DFT results

trigonal CHf4NSi2 (P-3m1) was studied in PBEsol, where its resistivity ρ at 300 K equals 18.2 μΩ·cm.

CaYPd4Al2 (P-6m2) was studied in r²SCAN, where its resistivity ρ at 300 K equals 14.3 μΩ·cm.

orthorhombic AgCu2Ir (Pmmm) was studied in PBEsol, where its resistivity ρ at 300 K equals 16.7 μΩ·cm.

tetragonal AlSbTi (P4/nmm) (lattice parameters set to TiGaSb values) was studied in PBEsol, where its resistivity ρ at 300 K equals 39.4 μΩ·cm.